{"compound": "triclinic ordered TiSnTe1.5S0.5Se2", "space_group": "P1", "system": "+2.4% shear strain between [010] and [001]", "method": "PBEsol0", "calculated bandgap energy [eV]": 1.56}
{"compound": "rhombohedral ordered In0.5Al0.5Sb", "space_group": "R3m", "system": "on the lattice of InGaSb2", "method": "DFT-HSE06", "calculated lowest direct band-gap energy E_dir [eV]": 1.042}
{"compound": "cubic SrCd3O4", "space_group": "Pm-3m", "method": "DFT-HSE06", "calculated bandgap energy [eV]": 1.00}
{"compound": "PdPtNi8", "space_group": "P4/m", "method": "r2SCAN+rVV10", "total magnetic moment per atom [μB per atom]": 0.67}